amorphous HfO2 with 6.7 OH per nm², reaction HfCl4 → HfCl3* + Cl* at a full inhibitor layer of 1,2,4-triazole (bound by triazole + OH* → C2H2N3* + H2O; 4.2 per nm²), less one molecule per cell,, 1.19 nm² cell by r²SCAN+rVV10 (remark: an unconfirmed saddle; one patch of a glass that a learned potential made) -> reacting Hf-O distance at the transition state (shorter of two) 2.07 Å, reacting Hf-O distance at the transition state (longer of two) 3.37 Å, reacting Cl-Hf distance at the transition state (shorter of two) 2.58 Å, reacting Cl-Hf distance at the transition state (longer of two) 2.89 Å